Computed values

Task: estimate the GGA-PBEsol result for the Fe-Pt-Pd-Ni compound Fe3PtPdNi7 (space group Fmmm).
Answer: average DOS within approximately ±0.4 eV of the Fermi level 0.902 states/eV per atom, spin polarisation in the vicinity of the Fermi level -58.03 % and maximum local spin moment 3.034 μ_B

Task: estimate the WC result for Mg2 Si1 Te4 (space group I-42m) (remark: doubtful: the differences between the cells may be largely numerical noise or rounding).
Answer: bulk elastic modulus 27 GPa

Task: estimate the PET-OMat-S (machine-learned potential) result for Y3SiN (space group Cmcm) (+0.5% biaxial strain in the (001) plane).
Answer: volume per atom 21.1 Å3/atom

Q: What does r2SCAN meta-GGA give for Ba2Sc2Sn2O (space group I4/mmm) (on the lattice of Ba2Y2Sn2O)?
A: The average nearest-neighbor distance is 2.779 Å and the average distance from the Sc site to its 2 nearest neighbors is 2.419 Å.

Task: estimate the HSE03 result for the indium niobium oxide InNbO4 (space group P2/c).
Answer: threshold energy for strong absorption (10 per micrometer) 4.947 eV, R at 589 nm 13.97 %, refractive index at 589 nm 2.193, k (589 nm) 0.000, refractive index at 193 nm 2.363 and k (193 nm) 1.442

Task: estimate the SevenNet-0 (machine-learned potential) result for Ta4TiFe (space group C2/m).
Answer: G_VRH 32.74 GPa, VRH Young's modulus 93.07 GPa, Poisson's ratio (Voigt–Reuss–Hill average) 0.421, longitudinal sound speed in the polycrystalline material 4.198 km/s, isotropic aggregate VS 1.546 km/s and elastic Debye temperature θD 204.4 K

Task: estimate the WC result for the cadmium chromium vanadium oxide CdCr2VO6 (space group R3).
Answer: average DOS within approximately ±0.2 eV of the Fermi level 0.489 states/eV per atom, spin polarisation in the vicinity of the Fermi level 99.99 % and maximum local spin moment 2.569 μ_B

Task: estimate the GAM result for the ytterbium indium carbide Yb3InC (space group Pm-3m).
Answer: average DOS within approximately ±0.2 eV of the Fermi level 1.487 states/eV per atom

Task: estimate the r2SCAN meta-GGA result for the manganese chromium silicide Mn4CrSi3 (space group I4/mcm) (remark: doubtful).
Answer: magnetic moment per atom 1.31 Bohr magnetons per atom

Q: What does r2SCAN meta-GGA give for ordered CrSb0.25P1.75 (space group P1) (pressure: 20 GPa)?
A: The maximum first-shell bond length around antimony is 2.616 Å and the volumetric strain is -9.517 %.

Q: What does PBEsol+DMFT give for the nickel tantalum selenide NiTa2Se6 (space group C2/m) (pressure: 2 GPa)?
A: The largest persistent d-electron local moment in the paramagnet is 0.027 μ_B, the maximum short-time (τ = 0) d-shell moment is 0.982 μ_B and the quasiparticle mass enhancement is 1.029.

Task: estimate the GGA-PBEsol result for the Cr-Pd-Pt compound Cr2Pd3Pt3 (space group Fmmm) (treated as non-magnetic).
Answer: volume per atom 13.9 Å3/atom